With HSE06 on r2SCAN geometries, we obtain for a Ga atom (bonded to 5 O; 3.70 Å from the defect) at interstitial H (charge -1; as H on metal; nearest metals Zn at 1.7 Å, Ga at 1.7 Å, Zn at 2.5 Å, Ga at 2.9 Å and Ga at 3.1 Å) in a-GaZnO (Ga:Zn = 5:1) (remark: such values missed their lab check; a learned potential made the glass; usually not the lowest form at this charge) a C_Q (e²qQ/h) of ⁷¹Ga of 15.0 MHz.

With LAK on r2SCAN geometries, we obtain for a Ga atom (bonded to 5 O; 2.73 Å from the defect) at interstitial H (charge -1; as a hydroxyl; nearest metals Zn at 2.4 Å, Zn at 2.6 Å, Ga at 2.7 Å, In at 2.7 Å and In at 3.0 Å) in amorphous oxide with a metal composition of In:Ga:Zn = 3:2:1 (remark: such values missed their lab check; a learned potential made the glass; metals trap two of the electrons, and in HSE06 such forms are almost never as stable as charge +1; includes a lasting rearrangement of the glass) a C_Q (e²qQ/h) of ⁷¹Ga of 8.8 MHz.

Calculations on a Ga atom (bonded to 4 O; 3.43 Å from the defect) at an O vacancy holding one H (charge +1; as H on metal; the missing O was bonded to 2 In and 2 Ga; nearest metals Ga at 1.9 Å, Ga at 2.4 Å, In at 2.4 Å, In at 2.8 Å and In at 3.4 Å) in amorphous In-Ga-Zn oxide (In:Ga:Zn = 2:3:1) with DFT-r2SCAN (remark: such values missed their lab check; a learned potential made the glass) yield a C_Q (e²qQ/h) of ⁷¹Ga of 11.6 MHz and an electric-field-gradient (EFG) asymmetry η of 0.85.

Calculations on a Ga atom (bonded to 5 O; 3.62 Å from the defect) at interstitial H (charge +1; as a hydroxyl; nearest metals Ga at 2.5 Å, Ga at 2.5 Å, Ga at 2.6 Å, Ga at 2.8 Å and Ga at 2.8 Å) in amorphous Ga2O3 (a-Ga2O3) with HSE06 on r2SCAN geometries (remark: such values missed their lab check; a learned potential made the glass) yield a C_Q (e²qQ/h) of ⁷¹Ga of 28.3 MHz.